* tetragonal Sr2Zn3InAl4 in P-4m2, neutral Zn vacancy (V_Zn) (4-fold site), 30-atom cell: PBEsol mean density of states in a window of roughly ±0.4 eV centred on EF 0.358 states/eV per atom
* KH2CoPO5 in Pmn21, Ge substituting for P, 1 in 4: r2SCAN+rVV10 substitution energy 3.89 eV
* tetragonal CaNi4AsP2 in P4/mmm, Sb substituting for P (Sb_P), 1 in 8: r2SCAN+SOC mean density of states in a window of roughly ±0.4 eV centred on EF 0.553 states/eV per atom
* Y6Ge2As3Se in P-1, neutral As-on-Ge antisite, 36-atom cell: PBEsol mean density of states in a window of roughly ±0.4 eV centred on EF 0.322 states/eV per atom
* InSb-IV in Cmcm, Se substituting for In (site 1 of 2), 1 in 12: PBEsol mean density of states in a window of roughly ±0.4 eV centred on EF 0.417 states/eV per atom
* HfPdGe in P63mc, neutral Hf vacancy, 36-atom cell, from the pure elements: PET-OMat-S (machine-learned potential) ΔEf 2.60 eV
* Ba8AgAs5 in I-4, Ge substituting for As (site 1 of 2), 5% Ge: r²SCAN (remark: doubtful: differences from other cells or methods may come from unequal k-meshes, smearings or other settings) highest spin magnetic moment among all atomic sites 0.511 μB
* trigonal Ru3Pt2Ni in P3m1, (11-20) surface, 8.1 Å film: HSE06 computed bandgap 0.00 eV
* trigonal ordered Cd0.75Hg0.25Te in P3m1, (11-20) surface, 4.6 Å film: LDA electron affinity χ 3.44 eV
* rhombohedral ordered Cd0.2Hg0.4Zn0.4Se in R3m: r2SCAN+rVV10 (remark: doubtful: the gap is so narrow that the bands may be inverted) harmonic average of the effective mass of holes over crystal directions 0.103 m₀
* hexagonal TiCrAs in P-62m: CHGNet 0.3.0 (machine-learned potential) atomic volume 14.4 A^3/atom
* tetragonal Mg2PdIn in P4/mmm: r2SCAN-L (remark: doubtful: the cell and its end members may not have kept one structure) Pd3In–Mg3In mixing energy (Pm-3m endmembers as reference) -162.7 meV per atom
* 2H-YCuO2 in P63/mmc, H substituting for O, 1 in 16: r2SCAN+rVV10 (remark: doubtful: it includes the strain energy of another functional's geometry) substitution energy 5.83 eV
* cubic WAl12 in Im-3, Hg substituting for Al (Hg_Al), 1 in 24: PBEsol mean density of states in a window of roughly ±0.4 eV centred on EF 0.384 states/eV per atom
* cubic Sn2F3Cl in P213, neutral Cl self-interstitial (Cl_i), 24-atom cell, from the pure elements: r²SCAN ΔEf 0.49 eV
* NbV3Mo2Al2 in C2: BEEF-vdW atomic volume 15.0 A^3/atom